Simulation summary

With GGA-PBEsol, we obtain for In2Ga2BAs5 (space group I-4m2) a mean atomic volume of 22.7 Å³ per atom.